DFT results

HSEsol run on tetragonal Ba₈PbGeP₂ (space group P4/mmm), 2 + 2 superlattice finished: theoretical band gap = 0.00 eV
r²SCAN run on trigonal MgYCuAsP (space group P3m1), 1 + 1 superlattice finished: theoretical band gap = 0.54 eV